Task: estimate the r2SCAN+rVV10 result for monoclinic (P21/c) Hf0.5Zr0.5O2 with Al on 6.25% of the cation sites and H on 3.12% of the anion sites (stress-free, one quasi-random Hf15Zr15Al2O62H2 cell) (remark: not checked against measurements).
Answer: mean electronic dielectric constant 4.66

Task: estimate the PBEsol result for polar orthorhombic (Pca21) HfO2 with Ca on 3.12% of the cation sites and W on 3.12% of the cation sites (stress-free, one quasi-random Hf30CaWO64 cell) (remark: not checked against measurements).
Answer: mean electronic dielectric constant 5.20

Task: estimate the r2SCAN+rVV10 result for Si-substituted Pca2₁ Hf0.75Zr0.25O2, 3.12% of cation sites (zero pressure, one Hf23Zr8SiO64 SQS) (remark: not checked against measurements).
Answer: mean electronic dielectric constant 4.77

Q: What does HSE06 give for Hf0.25Zr0.75O2:Si (3.12 cat%) in the monoclinic P21/c phase (zero pressure, one Zr24Hf7SiO64 SQS) (remark: not checked against measurements)?
A: The mean electronic dielectric constant is 4.41.

Task: estimate the HSE06 result for tetragonal (P42/nmc) ZrO2:Ho with Ho at a cation-site fraction of 6.25% and compensating V_O at an O-site fraction of 1.56% (zero pressure, one Zr30Ho2O63 SQS) (remark: not checked against measurements).
Answer: mean electronic dielectric constant 4.68

Q: What does r2SCAN give for monoclinic (P21/c) HfO2 with Y on 6.25% of the cation sites and H on 3.12% of the anion sites (stress-free, one quasi-random Hf30Y2O62H2 cell) (remark: not checked against measurements)?
A: The mean electronic dielectric constant is 4.51.

Task: estimate the r2SCAN result for polar Pca2₁ HfO2 with cation-site fractions of 6.25% Y and 6.25% V (zero pressure, one Hf28Y2V2O64 SQS) (remark: not checked against measurements).
Answer: mean electronic dielectric constant 4.87

Q: What does r2SCAN give for vacancy-compensated Tb-doped Pca2₁ HfO2, Tb on 18.8% of cation sites and vacancies on 4.69% of O sites (zero pressure, one Hf26Tb6O61 SQS) (remark: not checked against measurements; the polar phase is strongly distorted)?
A: The mean electronic dielectric constant is 4.55.